Computed values

- gas-phase reaction Si2Cl6 → SiCl2SiCl3 + Cl: ωB97M(2)//PBE0-D3(BJ) (remark: not checked against measurements) enthalpy of reaction at 298 K 450.2 kJ mol⁻¹
- gas-phase reaction SiI(CH3)3 → Si(CH3)3 + I: r²SCAN+rVV10//PBE0-D3(BJ) (remark: not checked against measurements) enthalpy of reaction at 298 K 329.2 kJ mol⁻¹
- the gas-phase reaction Mg(NEt2)2 + H2O → Mg(NEt2)(OH) + HNEt2: r²SCAN-D4//PBE0-D3(BJ) (remark: not checked against measurements) enthalpy of reaction at 298 K -54.7 kJ mol⁻¹
- gas-phase reaction SiCl(CH3)3 + Si(O)(OSiH3)3 → SiCl(CH2)(CH3)2 + Si(OH)(OSiH3)3, second reactant: a molecular model of a non-bridging oxygen, which is an Si-O radical; surface modeled: silica: PW6B95-D3(BJ)//ωB97X-D3(BJ) (remark: not checked against measurements) ΔH_rxn at 298 K -76.8 kJ mol⁻¹
- gas-phase reaction LaEt3 → LaHEt2 + C2H4: ωB97M(2)//PBE0-D3(BJ) (remark: not checked against measurements) enthalpy of reaction at 298 K 120.8 kJ mol⁻¹
- gas-phase reaction CH3C(CH2)OH → CH2C(CH2)OH + H: RPBE//PBE0-D3(BJ) (remark: not checked against measurements) enthalpy of reaction at 298 K 348.4 kJ mol⁻¹
- gas-phase reaction OCHCHCO → CHCHO + CO: ωB97M-V//PBE0-D3(BJ) (remark: not checked against measurements; a species has a lower, rearranged form) enthalpy of reaction at 298 K 319.8 kJ mol⁻¹
- exchange reaction TaF5(g) + SiH2Cl2(g) → TaHF4(g) + SiHCl2F(g): PW6B95-D3(BJ)//ωB97X-D3(BJ) (remark: not checked against measurements) ΔH_rxn at 298 K 27.3 kJ mol⁻¹
- the gas-phase reaction Al(CH3CH(CH3)O)(CH3)2 + cyclo[OSiH2OSiH2] → Al(OSiH2OSiH2CH3)(CH3CH(CH3)O)(CH3), second reactant: a molecular model of a siloxane ring of two Si; surface modeled: silica: r²SCAN-D4//ωB97X-D3(BJ) (remark: not checked against measurements; the new group bends back onto the metal, which a surface may not allow) ΔH_rxn at 298 K -201.2 kJ mol⁻¹
- gas-phase reaction CH3CHCHC(CH3)O → CH3CHCHCO + CH3: PBE0-D3(BJ) enthalpy of reaction at 298 K 339.3 kJ mol⁻¹, Δ_rS(298 K, 1 bar) 177 J/(mol K)
- gas-phase reaction CoCp(C2H4)2 + NH3 → Co(NH2)(C2H4)2 + CpH: r²SCAN-D4//PBE0-D3(BJ) (remark: not checked against measurements) enthalpy of reaction at 298 K 148.6 kJ mol⁻¹
- the gas-phase reaction Ir(allyl)(chd) + H2 → IrH(chd) + propene, chd: 1,3-cyclohexadiene: r²SCAN-D4//PBE0-D3(BJ) (remark: not checked against measurements) enthalpy of reaction at 298 K 103.8 kJ mol⁻¹
- gas-phase reaction IrHCl2 → IrCl + HCl: ωB97M(2)//PBE0-D3(BJ) (remark: not checked against measurements; spin-orbit coupling is treated only roughly) enthalpy of reaction at 298 K 243.3 kJ mol⁻¹
- gas-phase reaction Al(CH2CHCH2)I2 → Al(CH2CHCH2)I + I: ωB97M(2)//PBE0-D3(BJ) (remark: not checked against measurements) enthalpy of reaction at 298 K 330.0 kJ mol⁻¹
- the gas-phase reaction CH2CHCHCH2 → CH2CHCCH2 + H: CCSD(T)//PBE0-D3(BJ) enthalpy of reaction at 298 K 423.4 kJ mol⁻¹
- gas-phase reaction CH3NH2 → CH3 + NH2: rev-vdW-DF2//PBE0-D3(BJ) enthalpy of reaction at 298 K 356.5 kJ mol⁻¹